BiTl₄Hg₄Cs₄Sb₃ (space group No. 160); PET-OMat-S (machine-learned potential); volume: 42.7 Å³ per atom